First-principles data

Calculations on AcReN$_3$ (space group Pm-3m) with anisotropic Eliashberg theory in PBEsol yield a superconducting temperature by anisotropic Eliashberg theory of 3.5 K.

Calculations on ZnBe$_2$S$_3$ (space group Pmn2$_1$) (carriers: holes) with full matrix elements in PBEsol, on HSE06's bands yield a hole mobility from full matrix elements of 72 cm²/(V s).